Ba₃B₂Hf₃O₁₂ (P6̄2m) / LDA / theoretical smallest direct gap: 3.772 eV
ordered Mg₀.₇₅Zn₀.₂₅O (P6̄m2), under biaxial strain of +1.5% in the (0001) plane, other dimensions fixed / DSH / theoretical smallest direct gap: 5.891 eV
InGa₅N₆ (P3m1) / r2SCAN / theoretical smallest direct gap: 1.062 eV
wurtzite-derived Mg₂PN₃, under biaxial strain of +2% in the (100) plane / r2SCAN+D4 / theoretical smallest direct gap: 5.010 eV